Calculated properties

NiMnSb(100)/CrB(010)
functional: r2SCAN+rVV10
minimum interfacial distance: 2.08 Å
ΔΦ (NiMnSb relative to CrB): -0.407 eV